First-principles data

baddeleyite (zirconia), defect pair of a carbon dopant on an oxygen site and a hydrogen interstitial defect, charge 0, spin 1/2, on the O site with 3 Zr at a mean 2.09 Å, about C1 symmetry, nucleus: Zr with 6 O at 2.04 to 2.29 Å and 1 C at 2.33 Å, 2.33 Å from the atom with the most spin
functional: r2SCAN on HSE06 geometries
remark: this charge is never the stable one; the isotropic part lacks core polarization; in a test radical the isotropic part was over 25% off the all-electron value
Zr-91 spin-dipolar hyperfine constant A_dip (A∥ = A_iso + 2A_dip): -6.36 MHz